## the reaction Ta(CH3O)2(NH)* + H* → Ta(CH3O)(NH)* + CH3OH* on N-terminated ε-TaN(10-11)
rev-vdW-DF2 results
remark: this method missed its lab check; the saddle is only one stage's, and another may be higher; DFT didn't follow the whole path
activation energy E_a (reference: reactants adsorbed separately): 2.93 eV

## O vacancy (V_O) in an MIM stack of amorphous Al2O3 with Ru(0001) electrodes, in amorphous Al2O3, 9.4 Å from the outermost electrode layer at interface 1, site with 4 Al nearest neighbours, areal density 10.5×10¹³ cm⁻²
DFT-HSE06 results
remark: one site in one model; run without spin
defect charge state in electronic equilibrium with the electrode: 2 e
Bader electron transfer from the defect to the electrode: 0.98
closest Al-Al approach across the vacancy: 2.93 Å

## the third transition state in the aqueous cleavage of the Ge-Si bond of GeHF2-SiH3 (a cluster model of SiGe) by F⁻, 3 further explicit waters, etchant at 1 mol/L, associative path; at this point: Ge-Si breaks
ωB97M-V/SMD//B3LYP-D4 results
Wiberg bond index (WBI) for the Ge-Si bond to the departing group: 0.14
charge of the central Ge in Knizia's intrinsic atomic orbital scheme: 1.56 e
intrinsic atomic orbital (IAO) charge of the departing silicon: -0.27 e

## an O vacancy in amorphous In-Zn oxide (In:Zn = 1:2), 156-atom sample no. 4
HSE06 (relaxed in HSE06) results
remark: a learned potential made the glass; not checked against measurements
activation energy for long-range migration out of the deepest trap site, charge +2: 1.10 eV

## beta-Si3N4, C–C complex (C_Si–C_Si), charge -2, Cs symmetry, local vibrational mode: the 3rd highest of 3 found about its light atoms, in a phonon gap
DFT-r2SCAN results
remark: further local modes may be missing; may lie within the host's longitudinal optical band
squared amplitude of the normalized mass-weighted eigenvector on a nearby Si atom (3rd largest value among 3 such atoms): 0.07
fraction of the mode's kinetic energy on one N atom 1.45 Å from the defect C atom: 0.06
fraction of the mode's kinetic energy on an N atom 1.50 Å from the defect's C (larger fraction of 2 such atoms): 0.05
fraction of the mode's kinetic energy on an N atom 1.50 Å from the defect's C (smaller fraction of 2 such atoms): 0.05

## HfF4(100) with an extra HfF4 formula unit, ligand transfer F* + TiCl4 → Cl* + TiFCl3, which hands Cl to the added Hf atom (originally bonded to 6 F), periodic surface cell, 1.52 nm² in area
r²SCAN+rVV10 results
zero-point energy correction to the activation barrier, relative to the adsorbed state: -0.01 eV
change in zero-point energy from the separated reactants to the transition state: 0.04 eV
zero-point correction to the adsorption energy before reaction: 0.04 eV
ZPE(separated products) − ZPE(separated reactants): 0.00 eV

## the aqueous cleavage of the Al-N bond of Al(OH)2(H2O)-NHAl(OH)2(H2O) (a cluster model of AlN) by acid hydrolysis with H3O⁺, 3 further explicit waters, etchant at 1 mol/L, hydrolysis
ωB97M-V/C-PCM//B3LYP-D4 results
remark: this method missed its lab check; the change with temperature is unreliable; the metal has fewer neighbors than in many solids, so may react far more easily than its film; the metal may hold too few waters; ωB97M-V's barriers on metals are below measured ones; forms with a further bridge, which can be much lower, were left out
log10 of the reaction rate per bond in 1/s from the Eyring equation at 80 °C with 1 M etchant: 5.2
log10 of the reaction rate per bond in 1/s from the Eyring equation at 160 °C with 1 M etchant: 6.7

## pseudomorphic Ag on Au(100), 1 monolayer
r²SCAN+rVV10 results
electronic work function (EWF): 4.36 eV
shortest bond from the contact layer to a substrate Au atom: 2.86 Å
Bader charge per atom in the first layer: 0.10 e
absolute Hirshfeld spin moment per atom of the top layer: 0.00 μB
d-band center of the topmost atomic layer (E_F = 0): -4.26 eV